orthorhombic CaSc$_2$O$_4$(001) covered by rhombohedral KPrTe$_2$(10-14); r²SCAN+rVV10; work of separation W$_{sep}$ 1.02 J/m2; shortest interatomic distance across the interface 2.36 Å; interface dipole potential step ΔV 1.13 eV
Ni$_4$B$_3$/AlAs(110) interface; r²SCAN with HSE06 band edges (remark: this method failed its lab check); n-type barrier height 0.81 eV; p-type barrier height 1.18 eV
CuAl/Ge(110) interface; DFT-r2SCAN; areal energy density of the interface 1.03 J/m2
F-43m YNiSb(110) on P42/nmc ZrO2(100); r²SCAN+rVV10 with HSE06 band edges; valence band offset (YNiSb relative to ZrO$_2$) 4.05 eV; conduction band offset (YNiSb relative to ZrO$_2$) -1.25 eV
LaRu2 on Si(111); DFT-r2SCAN; areal energy density of the interface -1.56 J/m2
trigonal BaMg$_2$Sb$_2$(0001) covered by rhombohedral BaTiF$_6$(11-20); r²SCAN+rVV10; work of separation W$_{sep}$ 0.50 J/m2; shortest interatomic distance across the interface 1.96 Å; interface dipole potential step ΔV 0.20 eV
AlAsSb (56.25% Sb)/InGaAs (31.25% In) heterojunction grown on InP(001); HSE06 with spin–orbit coupling; conduction band offset (In$_{0.3125}$Ga$_{0.6875}$As relative to AlAs$_{0.4375}$Sb$_{0.5625}$) -0.870 eV; valence band offset (AlAs$_{0.4375}$Sb$_{0.5625}$ relative to In$_{0.3125}$Ga$_{0.6875}$As) -0.021 eV; calculated bandgap of AlAs$_{0.4375}$Sb$_{0.5625}$ 1.480 eV; calculated bandgap of In$_{0.3125}$Ga$_{0.6875}$As 0.589 eV
Re(0001) on GeO2(0001) (quartz structure); r²SCAN+rVV10 with HSE06 band edges; n-type barrier height 0.64 eV
cubic LiZn(100)/cubic InSb(100); r²SCAN+rVV10 with HSE06 band edges (remark: this method failed a lab check: a barrier's change between two metals on one substrate); n-type barrier height -0.04 eV; p-type barrier height 0.13 eV
V3B2 on InGaP2(110); r²SCAN with HSE06 band edges (remark: this method failed its lab check); n-type barrier height 0.75 eV; p-type barrier height 0.99 eV
Cr(110)–monolayer TiS$_3$ interface; r²SCAN+rVV10 (remark: the sheet didn't stay whole); unrelaxed interfacial cleavage energy 4.451 J/m2; vertical distance between the monolayer and the surface 1.774 Å; WF of the contact 4.978 eV; change in vacuum level upon adsorption of the 2D material -0.149 eV
Al(111)/BeAl$_2$O$_4$(101) interface; r²SCAN+rVV10; interface distance d$_{int}$ 1.21 Å